Simulation summary

Q: What does r2SCAN give for trigonal La3Rh2 [P-3m1]?
A: The resistivity times mean free path along worst axis is 22.1 ×10⁻¹⁶ Ω m².

Q: What does r2SCAN give for Sr2MgIr4Sb3 [P-4m2]?
A: The electrons per atom (filled shells, Ir 5d) is 8.4, the band centre from the Fermi level (filled shells, Ir 5d) is -2.70 eV, the electrons per atom (filled shells, Sb 5s) is 1.6, the band centre from the Fermi level (filled shells, Sb 5s) is -10.53 eV, the electrons per atom (filled shells, Sb 5p) is 3.6 and the band centre from the Fermi level (filled shells, Sb 5p) is -4.32 eV.

Q: What does r2SCAN give for rhombohedral Na2BiPaO6 [R3]?
A: The energy above hull is 27 meV/atom, the cohesive energy is 5.07 eV/atom, the density is 6.89 g/cm³ and the formation energy with spin-orbit coupling is -2.254 eV/atom.

Task: estimate the r²SCAN+U result for rhombohedral MgNi2WO6 [R3].
Answer: electrons per atom (filled shells, Ni 3d) 8.2, band centre from the valence band top (filled shells, Ni 3d) -2.60 eV, electrons per atom (filled shells, W 5d) 2.9, band centre from the valence band top (filled shells, W 5d) -5.04 eV, electrons per atom (filled shells, O 2p) 5.1 and band centre from the valence band top (filled shells, O 2p) -3.13 eV

Task: estimate the r2SCAN result for rhombohedral BaZnF6 [R-3m].
Answer: net moment 0.0 μB/atom

Q: What does r²SCAN+rVV10 give for cubic Fr2LiCmBr6 [Fm-3m]?
A: The site moments (Cm) is 6.73 μB.

Task: estimate the r2SCAN result for tetragonal MgFe2Pt9 [P4/mmm].
Answer: states at the Fermi level per eV per atom of its element (Fe 3d) 0.36 and states at the Fermi level per eV per atom of its element (Pt 5d) 0.75

Task: estimate the HSE06 result for triclinic NaBiGe2Cl8 [P-1].
Answer: theoretical band gap 3.4 eV

Q: What does r2SCAN give for Hf4ZrC4 [I4/m]?
A: The unscreened plasma energy of free electrons is 3.44 eV, the least unscreened plasma energy over polarisations is 3.33 eV, the lowest plasmon is 20.24 eV, the sunlight absorbed by an opaque piece is 52 %, the daylight through a 10 nm film is 28 % and the width of hyperbolic range is 0.00 eV.

Q: What does r2SCAN give for monoclinic ZnGa2Al4 [P2_1/m]?
A: The mean Bader charge (Zn) is -0.38 e, the mean Bader charge (Ga) is -0.60 e and the mean Bader charge (Al) is 0.39 e.

Q: What does r²SCAN+rVV10 give for orthorhombic YAuSnSeS2 [Cmcm]?
A: The volume is 25 Å³/atom.

Q: What does HSE06 give for BaSrMo2O6 [I4/mmm]?
A: The sizes of the largest moments within atomic spheres (Mo) is 0.94 μB.

Q: What does r²SCAN+U give for cubic Pu3Br3Cl4 [I-43d]?
A: The states at the Fermi level is 1.21 per eV per atom.

Q: What does r2SCAN give for Ca2Pd4AgSn3 [P-4m2]?
A: The energy of formation is -0.6 eV/atom.

Task: estimate the r2SCAN result for hexagonal Mg3IrAl3Si2 [P-62m].
Answer: resistivity times mean free path along worst axis 12.9 ×10⁻¹⁶ Ω m²

Task: estimate the r²SCAN+rVV10 result for monoclinic K2Ca3Br8 [C2/m].
Answer: mean electron mass 0.43 m_e